{"formula": "Na3InPu3Se8", "sg": "R-3m", "xc": "r2SCAN+rVV10", "sizes of spin moments (with spin-orbit coupling, Pu) [μB]": 4.42, "net spin moment (with spin-orbit coupling) [μB per formula unit]": 13.58}
{"formula": "Ge2 Hf2 Mn1", "sg": "No. 12", "xc": "r2SCAN meta-GGA", "sizes of spin moments (with spin-orbit coupling, Mn) [μB]": 3.00}
{"formula": "PbTc(PO4)2", "sg": "C2/m", "xc": "r2SCAN meta-GGA", "sizes of spin moments (with spin-orbit coupling, Tc) [μB]": 1.67}
{"formula": "Al1 Mn1 Os2", "sg": "No. 225", "xc": "r2SCAN meta-GGA", "sizes of spin moments (with spin-orbit coupling, Mn) [μB]": 2.75}